Computed values

Formula & Symmetry & Method & Calculated largest gap near E_F [eV] & Calculated HOMO-LUMO gap [eV] \\
\hline
titanite-type CaGe2O5 & #15 & HSE06 & 4.648 & 4.648 \\